Computed values

We ran r2SCAN with spin–orbit coupling + Boltzmann transport with a constant mean free path on Nb₃Al₂C (No. 213) (r2SCAN lattice parameters and atomic positions) (remark: the same calculation in r2SCAN missed its lab check) and found that its low-field Hall coefficient R_0 at T = 295 K is -13.3 ×10⁻¹⁰ m³/C. We ran harmonic transition-state theory on RPBE//rev-vdW-DF2 on CCHCHCHCCHCHC* → CCHCHCHC* + CHCHC* on Rh(111) precovered with 3.0 I atoms/nm² (supercell area of 1.01 nm²) and found that its log10(k_1/s⁻¹), forward step, T = 200 °C is 4.1, its log10(k_1/s⁻¹), forward step, T = 300 °C is 5.8, its log10(k_1/s⁻¹), forward step, T = 400 °C is 7.0 and its log10 of the reverse rate constant in s⁻¹ at 300 °C, per site at unit coverages is -2.4.